Simulation summary

CoNi2Sn4 [R-3m, no. 166], iron at the nickel position, on 1 of 8 sublattice sites by SOGGA => mean density of states in a window of roughly ±0.4 eV centred on EF 0.608 states/eV per atom, degree of spin polarisation around EF -4.58 %, maximum local spin moment 1.641 μ_B
TiCoGa2, slab cut parallel to the (001) plane, about 9 Å thick, orientation given in the ordered crystal's axes, with indium in place of the outermost gallium by rMS-RPBEl => mean density of states in a window of roughly ±0.2 eV centred on EF 0.437 states/eV per atom